Computed values

Calculations on MgHg<sub>4</sub>S<sub>4</sub>Se (R3m) ((0001) biaxial strain, ε = -0.8%) with GGA-PBEsol yield a calculated band gap of 0.00 eV.
Calculations on β-WB (Cmcm) with PET-OMAD-S (machine-learned potential) yield a shear modulus (Hill average) of 176.6 GPa, a Young's modulus (Hill average) of 445.8 GPa, a Poisson's ratio (Hill average) of 0.262, a longitudinal speed of sound in a polycrystal of 5.907 km/s, a transverse speed of sound in a polycrystal of 3.353 km/s and an elastic Debye temperature of 510.2 K. In experiments on it, the Young's modulus is 608 GPa (β, orthorhombic Bf CrB-type). In experiments on WB (I41/amd), the Debye temperature is 391 K (calorimetric, low-temperature specific heat).